Simulation summary

An O atom (bonded to 3 In and 1 Ga; 3.23 Å from the defect) at an O vacancy holding two H (charge +2; as one H on metal and a hydroxyl; the missing O was bonded to 2 In and 1 Ga; nearest metals Ga at 1.9 Å, In at 2.0 Å, In at 2.3 Å, Ga at 3.3 Å and Zn at 3.6 Å) in InGaZnO₄ (amorphous, quench rate = 3 K/ps) was studied in LAK on r²SCAN geometries (remark: such values missed their lab check; a learned potential made the glass), where its quadrupole coupling C_Q of ¹⁷O equals 4.52 MHz. the Li–Hg pair (neutral atoms, isolated) (lowest state found, impact parameter b = 0, vs. Ecm) was studied in scalar-relativistic Hartree-Fock (remark: not checked against measurements), where its distance of closest approach (at 1 eV) equals 2.139 Å, its distance of closest approach (at 3 eV) equals 1.779 Å, its distance of closest approach (at 10 eV) equals 1.384 Å, its distance of closest approach (at 30 eV) equals 1.074 Å, its distance of closest approach (at 100 eV) equals 0.783 Å and its distance of closest approach (at 300 eV) equals 0.554 Å. the reaction Ti(CH3CH(CH2)CH3)(N(CH3)2)2Cl* + H* → Ti(N(CH3)2)2Cl* + CH3CH(CH3)CH3* on Al-terminated Al3Ti(110) was studied in harmonic transition-state theory on RPBE//rev-vdW-DF2, where its log10 of the forward rate constant in s⁻¹ (200 °C, per site at unit coverages) equals 11.5, its log10 of the forward rate constant in s⁻¹ (300 °C, per site at unit coverages) equals 11.9, its log10 of the forward rate constant in s⁻¹ (400 °C, per site at unit coverages) equals 12.1 and its log10 of the backward rate constant in s⁻¹ (300 °C, per site at unit coverages) equals -6.1. GaN:Mg,Zr (12.5 and 12.5 cat%, respectively), layered hexagonal structure with the layers fixed flat (fully relaxed Ga₃₆Mg₆Zr₆N₄₈ supercell, one special quasi-random structure) was studied in r²SCAN+rVV10, where its volume per cation site equals 23.14 Å³ and its c/a ratio equals 1.366. Sc-doped m-ZrO₂ (P21/c), 6.25 cat% Sc, with 1.56% compensating O vacancies (lattice-matched to the polar phase's (001) plane under +2% biaxial strain, own minimum-energy orientation, cation disorder from a single Zr₃₀Sc₂O₆₃ SQS) was studied in r²SCAN (remark: not checked against measurements), where its energy relative to the polar Pca21 film equals -81.7 meV per formula unit. Within HSE, Nb on W's site in free-standing monolayer WSe2 (2H) under 2% biaxial tension (remark: not checked against measurements) is found to have a formation energy when neutral (from bcc Nb and bcc W) of -1.04 eV. Within RPBE-D3//r²SCAN+rVV10, AlMe2Cl adsorbed on amorphous SiO2 with 4.1 F per nm² (coverage 0.69 per nm², reacted: split into AlCH3Cl (on O) and CH3 (on Si), 1 Al-C bond opened) (remark: not checked against measurements; one small patch, and a learned potential made the glass; counts from the monomer, though the vapour can be largely dimers; the surface is metastable, as it has a lower form; other products may be lower) is found to have a reactive adsorption energy from the gas (negative if exothermic) of -1.82 eV. an O vacancy in amorphous In-Ga-Zn oxide (In:Ga:Zn = 1:2:1) (171-atom sample no. 2, Fermi level at the conduction band minimum, against ½O2) was studied in r²SCAN (remark: a learned potential made the glass; not checked against measurements; corrected for the glass's own relaxation), where its formation energy at the most stable site (charge +2) equals 1.77 eV. The reaction Y-O + H2O → Y-OH + H-O of one molecule with one Y-O bond in amorphous Y2Si2O7 (at one 2.32 Å bond picked for a low transition state, with the attacked Y bonded to 8 O, and the leaving O to 1 Si and 2 Y at angles of 100° and 163° to the bond, in the product) was studied in r²SCAN+rVV10 (remark: a learned potential made the glass; other bonds change too; the attacked bond doesn't fully break), where its distance from the attacked Y to the leaving O equals 2.56 Å, its distance from the attacked Y to the molecule's O equals 2.19 Å, its distance from the molecule's O to the transferred H equals 2.58 Å and its distance from the leaving O to the transferred H equals 0.98 Å. Within a mean-field microkinetic model on optB88-vdW//rev-vdW-DF2 (worse than guessing on published processes), IrSi deposition on the Si-terminated (011) face of IrSi (indexed with b < a < c) by thermal ALD with successive exposures to IrH(PF₃)₄ and Si₂H₆ (doses: 10 Pa for 2 s then 100 Pa for 10 s, with 5 s purges) (remark: this model missed its lab check; growth from the precursor alone may be false; saturation is unsure, as dense layers rebuild the surface; no growth of IrSi, with solid SiP favoured; that may be false, as this functional puts deposition too far uphill) is found to have a net Ir growth per cycle (200 °C) of 0.00 atoms/nm², a net Si growth per cycle (200 °C) of 0.00 atoms/nm², a net Ir growth per cycle (400 °C) of 0.0061 atoms/nm² and a net Si growth per cycle (400 °C) of 0.010 atoms/nm². the B–Fe pair (neutral atoms, isolated) (lowest state found, impact parameter b = 0, vs. Ecm) was studied in scalar-relativistic ωB97M-V (remark: not checked against measurements), where its distance of closest approach (at 1 eV) equals 1.296 Å, its distance of closest approach (at 3 eV) equals 1.210 Å, its distance of closest approach (at 10 eV) equals 1.058 Å, its distance of closest approach (at 30 eV) equals 0.882 Å, its distance of closest approach (at 100 eV) equals 0.677 Å and its distance of closest approach (at 300 eV) equals 0.4962 Å. Within ωB97M-V//r²SCAN+rVV10, the ligand transfer F* + GaCl3 → Cl* + GaFCl2, which hands Cl to a top Zn atom (originally bonded to 4 F and 1 O) on fluorinated hexagonal wurtzite (P6_3mc) ZnO(101̄0) with 11.9 F/nm² (surface area of 1.34 nm² per cell) (remark: not checked against measurements; a surface atom is also pulled from its site; the surface is metastable, as it has a lower form) is found to have a reaction energy (from the separated reactants to the adsorbed products, before desorption) of -1.38 eV. Within DD-PBE0, (O₂)_i in amorphous In–Ga–Zn–O (In:Ga:Zn = 3:1:2) (void-adjacent site whose q = 0 configuration is triplet O₂ with neither O metal-bound) (remark: a learned potential made the glass; not checked against measurements, and a related check on crystals missed; one site in one model; includes a lasting rearrangement of the glass) is found to have an effective correlation energy U of 0.96 eV. Within r²SCAN on r²SCAN+rVV10 geometries, a C atom (in C5HF6O2, which has no bond to the surface; bonded to H and 2 C) of reacted hexafluoroacetylacetone (enol) (split into C5HF6O2 (with no bond to the surface) and H (on N)) on amorphous Si2N2O with 1.7 NH2, 3.4 OH and 3.4 NH per nm² (0.85 nm⁻² coverage) (remark: one small patch, and a learned potential made the glass; the surface is metastable, as it has a lower form; other products may be lower) is found to have a Bader charge of C (ground state) of 0.06 e, a Bader charge of C (with the core hole, counting its charge) of -1.23 e and an adsorbate's gain of Bader electrons with the core hole (which overstates the charge transfer) of 0.08. polar Pca2₁ Hf₀.₅Zr₀.₅O₂ containing Sr on 3.12% of cation sites together with compensating O-site vacancies on 1.56% of O sites (biaxially strained (0%) (111) film, one Zr₁₆Hf₁₅SrO₆₃ special quasi-random supercell, monodomain state, direction 1 the long axis and direction 3 the polar axis, with P measured from fluorite) was studied in r²SCAN+rVV10 (remark: not checked against measurements), where its elastic constant C44 equals 89 GPa, its elastic constant C55 equals 86 GPa and its elastic constant C66 equals 120 GPa. the gas-phase dissociation Si(vinyl)F2 → SiF2 + C2H3 was studied in r²SCAN-D4//ωB97X-D3(BJ) (remark: not checked against measurements), where its bond dissociation energy at 0 K equals 2.24 eV. Within rev-vdW-DF2, Al(CH3CH(CH2)CH3)(N(CH3)2) adsorbed on Al-terminated Al3Ta(110) is found to have a shortest bond from adsorbate Al to surface Ta of 2.72 Å, a shortest bond from adsorbate Al to surface Al of 2.80 Å, a shortest bond from adsorbate N to surface Al of 2.01 Å, a Al-C bond length within the adsorbate of 1.99 Å, a longest C-C bond length within the adsorbate of 1.54 Å and a Al-N bond length within the adsorbate of 1.99 Å. Aluminum diffusion by exchange with a vacancy in iridium (Fm3̄m) (replacing iridium, with an iridium-site vacancy as its partner) was studied in r²SCAN (remark: not checked against measurements), where its migration barrier (in all three dimensions) equals 2.38 eV, its top of the highest hop in which the guest moves (above the lowest guest-vacancy pair) equals 0.69 eV and its solute-vacancy binding energy (positive if they attract) equals -0.06 eV. Within r²SCAN ΔSCF on r²SCAN+rVV10 geometries, a C atom (in C2H5O; bonded to 2 H, O and C) of reacted MeCHO (turned into C2H5O (with H from the slab, on Si)) on H-terminated Si(100)-(2×1) (one H per dimer atom) (0.85 nm⁻² coverage) (remark: not checked against measurements; other products may be lower) is found to have a core-level C 1s binding-energy shift (relative to C bonded to H, O and C in gaseous MeCHO) of -3.17 eV, an initial-state part of the C 1s shift (relative to C bonded to H, O and C in gaseous MeCHO) of -0.84 eV and a final-state (screening) part of the C 1s shift (relative to C bonded to H, O and C in gaseous MeCHO) of -2.33 eV. Within HSE06 (partly with r²SCAN force constants) + T-matrix and Boltzmann transport, a substitutional niobium impurity at the indium site (NbIn) in zinc blende indium monophosphide (F4̄3m) (q = +2, defect density 1×10²⁰ cm⁻³, without phonon-carrier scattering) (remark: the same calculation in r2SCAN missed its lab check on dopants that give free carriers; the defect's scattering is probably a little low; from a small supercell, whose images affect the defect strongly) is found to have a lattice thermal conductivity at 200 K of 34.7 W/(m K), a lattice thermal conductivity at 400 K of 20.7 W/(m K) and a lattice thermal conductivity at 600 K of 15.0 W/(m K). Co₂YB₂ (I4/mmm) (geometry optimized at the r²SCAN level) was studied in LAK, where its mean Fermi velocity equals 5.43 ×10⁵ m/s. the gas-phase dissociative ionization e⁻ + IrF5 → IrF4 + F⁺ + 2 e⁻ was studied in ωB97M-V//ωB97X-D3(BJ) (remark: not checked against measurements; includes a large, rough spin-orbit shift), where its thermochemical threshold energy at 0 K equals 19.31 eV. Within optB88-vdW//rev-vdW-DF2, the reaction Ti(NH)Cl2* + H* → Ti(NH)Cl* + HCl* on N/Ti-terminated TiN(100) (remark: the same calculation in rev-vdW-DF2 missed its lab check; the path may rise further; a much lower path may exist; only an estimate, as no saddle converged; a reactant or product has no intact minimum) is found to have an activation barrier from the separately adsorbed reactants of 2.64 eV. Within HSE06 + transition-state theory with r²SCAN prefactors, H at an interstitial site in amorphous Ga-Zn oxide (Ga:Zn = 1:1 at. ratio) (162-atom supercell, sample 2) (remark: a learned potential made the glass; the activation energy is too high, to judge by measurements) is found to have a log10 of the defect's diffusivity in cm²/s (charge +1, at 100 °C) of -16.6, a log10 of the defect's diffusivity in cm²/s (charge +1, at 200 °C) of -13.3, a log10 of the defect's diffusivity in cm²/s (charge +1, at 300 °C) of -11.2 and a log10 of the defect's diffusivity in cm²/s (charge +1, at 400 °C) of -9.7. Within r²SCAN, the vacancy–fluorine complex (VZr–FO) in monoclinic zirconium oxide (q = -3, 3-fold coordinated O site, host O–Zr bond lengths 2.05–2.16 Å) is found to have a Bader charge of O (one atom 3.6 Å from the defect's centre, the lower in value of 2 sorts there) of -1.37 e and a Bader charge of O (one atom 3.6 Å from the defect's centre, the higher in value of 2 sorts there) of -1.31 e. Within transition-state theory on r²SCAN+rVV10, the reaction Si-O + H2O → Si-OH + H-O of one molecule with one Si-O bond in amorphous CaMgSi2O6 (at one 1.68 Å bond picked as typical, with the attacked Si bonded to 4 O, and the leaving O to 2 Si and 1 Ca at angles of 89° and 124° to the bond) (remark: not checked against measurements; a learned potential made the glass; other bonds change too; includes the molecule's move from another atom, where it may react more easily; no tunnelling or back reaction) is found to have a log10 of the prefactor in s⁻¹ (including the zero-point term, 25 °C) of 14.9, a log10 of the prefactor in s⁻¹ (including the zero-point term, 400 °C) of 14.1 and a log10 of the prefactor in s⁻¹ (including the zero-point term, 900 °C) of 13.8. Within rev-vdW-DF2, solid Ti(C14H16Ge) (C14H16Ge has SMILES [CH3][Ge]([CH3])([C]1=CC=CC=C[CH-]1)[c-]1cccc1) (molecular solid, orthorhombic Pnma, 4 formula units per unit cell) is found to have a density of 1.643 g/cm³, a shortest lattice constant of 7.442 Å, a middle lattice constant of 11.892 Å and a longest lattice constant of 13.925 Å. Bis(cyclopentadienyl)dihydridomolybdenum adsorbed on a full inhibitor layer of acetylacetone (enol) (bound by Hacac → C5H7O2* + ½ H2; 3.3 per nm²), less one molecule per cell, on clean Mo(110) surface (A = 1.54 nm² per cell) was studied in transition-state theory on r²SCAN+rVV10 (remark: not checked against measurements; with estimated vibrations), where its Arrhenius activation energy of molecular desorption (250 °C) equals 0.71 eV, its log10 of the prefactor of molecular desorption in s⁻¹ (250 °C) equals 17.0, its log10 of the rate constant of molecular desorption in s⁻¹ (150 °C) equals 8.5, its log10 of the rate constant of molecular desorption in s⁻¹ (250 °C) equals 10.2 and its log10 of the rate constant of molecular desorption in s⁻¹ (350 °C) equals 11.2. An In atom (bonded to 5 O; 3.21 Å from the defect) at interstitial H (charge +1; as a hydroxyl; nearest metals Ga at 2.4 Å, In at 2.6 Å, In at 2.6 Å, In at 2.9 Å and In at 3.2 Å) in amorphous In-Ga oxide (In:Ga = 1:1) was studied in HSE06 on r²SCAN geometries (remark: such values missed their lab check, which had only other elements; a learned potential made the glass), where its quadrupole coupling C_Q of ¹¹⁵In equals -185 MHz. CH₂CNH(ads) on CoSi₂(111) with Si termination was studied in detailed balance with unit sticking on rev-vdW-DF2 (remark: this method missed its lab check on binding energies), where its log10 of the desorption rate constant in s⁻¹ (200 °C) equals -4.0, its log10 of the desorption rate constant in s⁻¹ (300 °C) equals -0.1 and its log10 of the desorption rate constant in s⁻¹ (400 °C) equals 2.6. Within r²SCAN+rVV10, Ni_Pd in a penta-PdS₂ single layer without substrate (remark: a lower bound, as the guest's own compounds aren't counted; not checked against measurements) is found to have a formation energy when neutral (S-rich, with Ni from fcc Ni) of -0.56 eV and a formation energy when neutral (Pd-rich, with Ni from fcc Ni) of 0.08 eV. Within rev-vdW-DF2, Si in place of one Al atom 4.7 Å below the Al(111) surface (remark: this method missed its lab check on pure metals) is found to have a substitution energy (Si taken from solid Si, Al returned to solid Al) of 0.46 eV.